DFT results

tetragonal Al2 Ge1 S1 in I-42d, tetragonal | PET-OMat-S (machine-learned potential) | modulus of rigidity (Hill average) 33.88 GPa | Hill-averaged Young's modulus 85.74 GPa | second-order elastic constant C11 89.91 GPa | second-order elastic constant C12 49.07 GPa | second-order elastic constant C13 43.37 GPa | second-order elastic constant C33 96.67 GPa
SiS2 in P42/nmc | MACE-MPA-0+D3(BJ) (machine-learned potential) | modulus of rigidity (Hill average) 18.37 GPa | Hill-averaged Young's modulus 46.53 GPa | second-order elastic constant C11 139.5 GPa | second-order elastic constant C12 7.87 GPa | second-order elastic constant C13 9.02 GPa | second-order elastic constant C33 32.05 GPa